First-principles data

r2SCAN on HSE06 geometries run on α-alumina [R3̄c, #167], C_O-C_O, charge 0, spin 1, about C1 symmetry, nucleus: Al with 5 O at 1.86 to 2.01 Å and 1 C at 1.98 Å, 1.98 Å from the atom with the most spin, mean of 2 alike finished: ²⁷Al nuclear quadrupole coupling constant (NQCC) = -7.33 MHz, spin-up minus spin-down electron count in the atom's Voronoi cell = 0.066 electrons
DD-PBE0 on HSE06 geometries run on aluminum nitride, Hf_Al-Zn_Al, charge +1, spin 1/2, about Cs symmetry, nucleus: Al with 4 N at 1.87 to 1.90 Å, 1.9 Å from the atom with the most spin, mean of 2 alike finished: ²⁷Al nuclear quadrupole coupling constant (NQCC) = 4.94 MHz, spin-up minus spin-down electron count in the atom's Voronoi cell = -0.003 electrons